Simulation summary

formula	system	functional	remark	Eb (positive = bound) vs. 2 isolated interstitial H atoms 6.9 Å into a-InGaZn4O7, EF at the CBM of a-InGaZn4O7 [eV]
near-interfacial V_O defect containing 2 added H atoms, a-Al2O3 on a-InGaZn4O7	0.2 Å into the a-InGaZn4O7 from interface 2	r2SCAN meta-GGA	one site in one model; a lower structure may be missing; includes a wider rearrangement of the stack; not checked against measurements	-0.35